First-principles data

Q: What does MACE-MPA-0 (machine-learned potential) give for Sr₂ZrTiO₆ (No. 87)?
A: The formation energy is -3.33 eV per atom.

Task: estimate the DFT (PBEsol) result for NaLiTe (P4/nmm).
Answer: formation energy -0.99 eV per atom